Within r2SCAN+rVV10, a surface N atom (bonded to 4 Ta, and to Si of the adsorbate; 0.2 Å above the adsorbate-free surface's top heavy atom) beside intact adsorbed trisilylamine on clean, distorted cubic TaN(100) surface (adsorbate coverage of 0.65 per nm²) (remark: the thin slab distorts; the surface is metastable, as it has a lower form; at best metastable, as a reacted form is lower; a bond of the surface opens) is found to have a shortest N-Ta bond distance of 2.21 Å, a largest bond length d(N–Ta) of 2.30 Å and a N–Si bond length to the adsorbate of 1.81 Å.